| Crystal | Functional | Remark | Result |
|---|---|---|---|
| the reaction SiSiSi* → Si2* + Si* on Ru(10-15) | harmonic transition-state theory on rev-vdW-DF2 | this method missed its lab check on barriers; an adsorbate's atoms are at most weakly bonded to each other; the barrier may be too low, as DFT didn't follow the whole path | log10 k_fwd (s⁻¹) at 200 °C 2.1; log10 k_fwd (s⁻¹) at 300 °C 4.0; log10 k_fwd (s⁻¹) at 400 °C 5.3; log10 of the site-normalized backward rate constant in s⁻¹ at unit coverages, 300 °C 2.3 |
| Al(CH3)3Cl(ads) + TiCl3(ads) → Al(CH3)2Cl(ads) + Ti(CH3)Cl3(ads) on Al-terminated γ-TiAl(110) | harmonic transition-state theory on RPBE//rev-vdW-DF2 | may include the slab's own magnetism; the saddle is only one stage's, and another may be higher; DFT didn't follow the whole path | log10 of the forward rate coefficient in s⁻¹ per surface site at 200 °C, for unit coverages of the reactants 9.1; log10 of the forward rate coefficient in s⁻¹ per surface site at 300 °C, for unit coverages of the reactants 9.6; log10 of the forward rate coefficient in s⁻¹ per surface site at 400 °C, for unit coverages of the reactants 10.0 |
| surface reaction Al(CH3)3Cl(ads) + MoCl4(ads) → Al(CH3)2Cl(ads) + Mo(CH3)Cl4(ads) on Mo(321) | harmonic transition-state theory on r2SCAN+rVV10//rev-vdW-DF2 | the same calculation in rev-vdW-DF2 missed its lab check on barriers; the barrier may be far too high, as the path may not begin at the reactant's lowest pose; only an estimate, as no saddle converged; further bonds break past the saddle | log10 of the forward rate coefficient in s⁻¹ per surface site at 200 °C, for unit coverages of the reactants -2.2; log10 of the forward rate coefficient in s⁻¹ per surface site at 300 °C, for unit coverages of the reactants 0.4; log10 of the forward rate coefficient in s⁻¹ per surface site at 400 °C, for unit coverages of the reactants 2.2; log10 of the site-normalized backward rate constant in s⁻¹ at unit coverages, 300 °C -0.1 |
| C2H5_ad → C2H4_ad + H_ad on TiSi2(021) (C49 phase, Si termination, axes b > c > a) | harmonic transition-state theory on r2SCAN+rVV10//rev-vdW-DF2 | the same calculation in rev-vdW-DF2 missed its lab check on barriers | log10 k_fwd (s⁻¹) at 200 °C -4.1; log10 k_fwd (s⁻¹) at 300 °C -1.2; log10 k_fwd (s⁻¹) at 400 °C 0.8; log10 of the site-normalized backward rate constant in s⁻¹ at unit coverages, 300 °C 0.7 |